HfZrO4 (Pc), Ta on Hf's site, net spin 1 μB at charge 0 and 2 μB at charge -1 by HISS (remark: the host also self-traps holes; such values missed their lab check) -> vertical emission energy if radiative (hole capture at charge -1) 4.80 eV
MgO, Sn at the Mg position, μ_tot(q = +1) = 1 μB, μ_tot(q = 0) = 0 μB by HISS (remark: one charge is never the lowest (negative U); such values missed their lab check) -> vertical emission energy if radiative (electron capture at charge +1) 1.18 eV, vertical photoionization energy (electron release from charge 0) 4.21 eV, vertical emission energy if radiative (hole capture at charge 0) 3.60 eV, vertical photoionization energy (hole release from charge +1) 6.63 eV
4H-SiC, Al at the Si position adjacent to a Si-site vacancy, first defect on the hexagonal (h) and second on the cubic (k) Si site, net magnetic moment 3 μB when the charge is -2 and 2 μB when it is -3 by DD-r²SCAN (remark: the spin is unsure; the pair isn't bound at some charges; such values missed their lab check) -> vertical emission energy if radiative (electron capture at charge -2) 0.25 eV, vertical photoionization energy (electron release from charge -3) 0.98 eV, vertical emission energy if radiative (hole capture at charge -3) 2.52 eV, vertical photoionization energy (hole release from charge -2) 3.26 eV
GaSb, Ga-site vacancy, μ_tot(q = -2) = 1 μB, μ_tot(q = -3) = 0 μB by DD-r²SCAN (remark: depends on the cell's size; such values missed their lab check) -> vertical emission energy if radiative (electron capture at charge -2) 0.18 eV, vertical photoionization energy (electron release from charge -3) 0.30 eV, vertical emission energy if radiative (hole capture at charge -3) 0.41 eV, vertical photoionization energy (hole release from charge -2) 0.53 eV
rutile SnO2 (No. 136), vanadium at the Sn position, μ_tot(q = +1) = 0 μB, μ_tot(q = 0) = 1 μB by HISS (remark: such values missed their lab check) -> vertical emission energy if radiative (electron capture at charge +1) 1.44 eV, vertical photoionization energy (electron release from charge 0) 3.87 eV, vertical emission energy if radiative (hole capture at charge 0) 0.18 eV, vertical photoionization energy (hole release from charge +1) 2.61 eV
corundum (Al2O3), C at the O position, μ_tot(q = +1) = 1 μB, μ_tot(q = 0) = 2 μB by HISS (remark: one charge is never the lowest (negative U); a lower electronic state was found; such values missed their lab check) -> vertical emission energy if radiative (electron capture at charge +1) 0.57 eV, vertical photoionization energy (electron release from charge 0) 8.10 eV, vertical emission energy if radiative (hole capture at charge 0) 1.34 eV, vertical photoionization energy (hole release from charge +1) 8.87 eV
zinc-blende ZnSe (F-43m), Ge on Zn's site, net spin 0 μB at charge +2 and 1 μB at charge +1 by HISS (remark: such values missed their lab check) -> vertical emission energy if radiative (electron capture at charge +2) 0.79 eV, vertical photoionization energy (electron release from charge +1) 2.08 eV, vertical emission energy if radiative (hole capture at charge +1) 0.78 eV, vertical photoionization energy (hole release from charge +2) 2.08 eV
A-La2O3, Sb at the La position, N↑ − N↓ equivalent to 1 μB at q = -1 and 0 μB at q = -2, higher-lying local minimum at q = -2 by HSE06 (remark: one charge is never the lowest (negative U); the host also self-traps holes; such energies were too low in their lab check) -> vertical emission energy if radiative (hole capture at charge -2) 2.54 eV, vertical photoionization energy (hole release from charge -1) 5.01 eV
AlN, Pd at the Al position, μ_tot(q = +1) = 2 μB, μ_tot(q = 0) = 3 μB by DD-r²SCAN (remark: such values missed their lab check) -> vertical emission energy if radiative (electron capture at charge +1) 4.47 eV, vertical photoionization energy (electron release from charge 0) 5.82 eV, vertical emission energy if radiative (hole capture at charge 0) 0.83 eV, vertical photoionization energy (hole release from charge +1) 2.18 eV
cubic Y2O3 (Ia-3), Ge on Y's site, on the Y site with 6 O neighbours at a mean 2.28 Å, net spin 1 μB at charge 0 and 0 μB at charge -1 by DD-r²SCAN (remark: one charge is never the lowest (negative U); such values missed their lab check) -> vertical emission energy if radiative (electron capture at charge 0) 1.19 eV, vertical photoionization energy (electron release from charge -1) 4.43 eV
cubic C (No. 227), substitutional Mg, μ_tot(q = -1) = 1 μB, μ_tot(q = -2) = 0 μB by DD-r²SCAN (remark: such values missed their lab check) -> vertical emission energy if radiative (electron capture at charge -1) 2.35 eV, vertical photoionization energy (electron release from charge -2) 2.66 eV, vertical emission energy if radiative (hole capture at charge -2) 2.92 eV, vertical photoionization energy (hole release from charge -1) 3.24 eV
beta-Si3N4 (P63/m), vacancy of Si next to interstitial H, net spin 0 μB at charge -1 and 1 μB at charge -2, in a metastable form at charge -2 by HISS (remark: a lower electronic state was found; one charge is never the lowest (negative U); such values missed their lab check) -> vertical emission energy if radiative (electron capture at charge -1) 0.16 eV, vertical photoionization energy (electron release from charge -2) 6.57 eV, vertical emission energy if radiative (hole capture at charge -2) 0.06 eV, vertical photoionization energy (hole release from charge -1) 6.46 eV
bixbyite In2O3 (No. 206), N at the O position adjacent to an interstitial H atom, N↑ − N↓ equivalent to 1 μB at q = +3 and 0 μB at q = +2, higher-lying local minimum at q = +2 by HSE06 (remark: it has rearranged away from the named sites; one charge is never the lowest (negative U); a lower electronic state was found; the pair isn't bound at some charges; the host also self-traps holes; such energies were too low in their lab check) -> vertical emission energy if radiative (hole capture at charge +2) 0.07 eV
fluorite CaF2, O at the F position, μ_tot(q = +2) = 1 μB, μ_tot(q = +1) = 0 μB by DD-r²SCAN (remark: such values missed their lab check) -> vertical emission energy if radiative (electron capture at charge +2) 7.33 eV, vertical photoionization energy (electron release from charge +1) 11.94 eV, vertical emission energy if radiative (hole capture at charge +1) 0.82 eV, vertical photoionization energy (hole release from charge +2) 5.44 eV
baddeleyite (ZrO2), Cu at the Zr position, μ_tot(q = 0) = 1 μB, μ_tot(q = -1) = 0 μB by HISS (remark: the spin is unsure; a lower electronic state was found; such values missed their lab check) -> vertical emission energy if radiative (electron capture at charge 0) 2.91 eV, vertical photoionization energy (electron release from charge -1) 5.98 eV
tetragonal SrTiO3 (No. 140), Cd at the Ti position, μ_tot(q = -1) = 1 μB, μ_tot(q = -2) = 0 μB by HISS (remark: one charge is never the lowest (negative U); depends on the cell's size; may include a distortion of the host itself; such values missed their lab check) -> vertical emission energy if radiative (electron capture at charge -1) 1.52 eV, vertical photoionization energy (hole release from charge -1) 2.54 eV
Si, substitutional Bi adjacent to an interstitial N atom, μ_tot(q = +1) = 1 μB, μ_tot(q = 0) = 0 μB by HSE06 (remark: such energies were too low in their lab check) -> vertical emission energy if radiative (electron capture at charge +1) 0.38 eV, vertical photoionization energy (electron release from charge 0) 1.10 eV, vertical photoionization energy (hole release from charge +1) 0.76 eV
β-Ga2O3 (C2/m), Sb on Ga's site, on the Ga site with 6 O neighbours at a mean 2.00 Å, net spin 0 μB at charge +2 and 1 μB at charge +1 by HISS (remark: one charge is never the lowest (negative U); the host also self-traps holes; such values missed their lab check) -> vertical emission energy if radiative (hole capture at charge +1) 2.96 eV
GaAs, Au at the Ga position, μ_tot(q = 0) = 2 μB, μ_tot(q = -1) = 1 μB by HSE06 (remark: the spin is unsure; such energies were too low in their lab check) -> vertical emission energy if radiative (electron capture at charge 0) 0.83 eV, vertical photoionization energy (electron release from charge -1) 1.05 eV, vertical emission energy if radiative (hole capture at charge -1) 0.30 eV, vertical photoionization energy (hole release from charge 0) 0.52 eV
alpha-quartz SiO2 (No. 154), S at the O position adjacent to Sn at the Si position, N↑ − N↓ equivalent to 0 μB at q = +2 and 1 μB at q = +1, higher-lying local minimum at q = +1 by r²SCAN (remark: it has rearranged away from the named sites; one charge is never the lowest (negative U); such energies were too low in their lab check) -> vertical emission energy if radiative (electron capture at charge +2) 3.66 eV, vertical photoionization energy (hole release from charge +2) 2.94 eV
GaN, Be at the Ga position adjacent to Sc at the Ga position, μ_tot(q = 0) = 1 μB, μ_tot(q = -1) = 0 μB by HSE06 (remark: such energies were too low in their lab check) -> vertical emission energy if radiative (electron capture at charge 0) 1.62 eV, vertical photoionization energy (hole release from charge 0) 1.59 eV
tetragonal GeO2, Ge-site vacancy, μ_tot(q = -2) = 2 μB, μ_tot(q = -3) = 1 μB by r²SCAN (remark: such energies were too low in their lab check) -> vertical emission energy if radiative (electron capture at charge -2) 0.95 eV, vertical photoionization energy (electron release from charge -3) 2.18 eV, vertical emission energy if radiative (hole capture at charge -3) 0.33 eV, vertical photoionization energy (hole release from charge -2) 1.56 eV
m-HfO2, oxygen divacancy, 4-fold Hf-coordinated O site (mean distance 2.20 Å) and 3-fold Hf-coordinated O site (mean distance 2.08 Å), total magnetic moment 0 μB for q = +2 and 1 μB for q = +1, metastable configuration for q = +2 by HSE06 (remark: the pair isn't bound at some charges; such energies were too low in their lab check) -> vertical emission energy if radiative (electron capture at charge +2) 1.27 eV, vertical photoionization energy (electron release from charge +1) 2.92 eV
zincblende ZnS (No. 216), P at the S position, μ_tot(q = 0) = 1 μB, μ_tot(q = -1) = 0 μB by HSE06 (remark: such energies were too low in their lab check) -> vertical emission energy if radiative (electron capture at charge 0) 2.01 eV, vertical photoionization energy (electron release from charge -1) 2.93 eV, vertical emission energy if radiative (hole capture at charge -1) 0.45 eV, vertical photoionization energy (hole release from charge 0) 1.37 eV